Simulation summary

| Compound | Symmetry | Case | measured | Functional | Remark | Result |
|---|---|---|---|---|---|---|
| Hf2Ge | No. 140 | - | - | rev-vdW-DF2 | - | lowest optical phonon at the zone centre (negative if imaginary) 89.90 cm⁻¹ |
| Pt3K2Se4 | No. 69 | - | - | r²SCAN | - | hole mass (harmonic mean over directions) 0.593 m_e |
| SrMgS2O8 | R-3 | - | - | evGW0@r2SCAN | - | computed smallest direct gap 9.806 eV |
| AlCr5 | No. 123 | - | - | r²SCAN | doubtful | formation energy -0.07 eV/atom |
| CaMg2La | Immm | - | - | LDA | - | computed band gap 0.00 eV |
| W3N | No. 182 | - | - | WC | - | formation energy -0.22 eV/atom |
| Sn5Ge4Pb3 | No. 8 | - | - | LDA | - | computed band gap 0.00 eV |
| 3R-GaSe | - | under uniaxial strain of +0.8% in the [11-20] direction | unstrained GaSe (γ, R3m): highest zone-centre phonon = 307.4 cm⁻¹ (single crystal, 298 K, A1 mode, Raman scattering) | HSE06+D3 | without LO-TO splitting | highest zone-center phonon 311 cm-1 |
| GaZn5 | P-3m1 | on the lattice of GaAl5 | - | HSE | - | computed band gap 0.00 eV |
| Pt3Rh2La | No. 65 | - | - | r2SCAN-L | - | density of states within about 0.4 eV of the Fermi level 0.760 states/eV per atom |
| Ga2Al2CdZnO8 | No. 12 | - | - | HSE | - | volume 10.4 Å³/atom |
| In6AsSb5 | No. 156 | - | - | PET-OMAD-S (machine-learned potential) | - | volume 33.5 Å³/atom |